First-principles data

Crystal & Case & Functional & Remark & d_F-W [Å] & Shortest H···acceptor distance among hydrogen bonds accepted from O [Å] & Vertical offset Δz from the highest non-H atom of the pre-adsorption surface [Å] \\
\hline
α-cristobalite SiO$_{2}$(101) slab with single (Q3) silanols at a coverage of 4.9 nm⁻² & F atom (in F4HO2W; bonded to W; accepting 2 H bonds from O; one of 4 alike) of the adsorbed product of the step O-WF5* + H2O2 → O-WF4(OOH)* + HF (earlier: WF6 binds at O-H and loses F as HF), coverage 0.61 per nm² & r2SCAN+rVV10 & the product may have lower forms & 1.92 & 1.78 & 1.1 \\